ScZr₄N₄ (110) [I4/m, No. 87] by r2SCAN -> work function φ 2.65 eV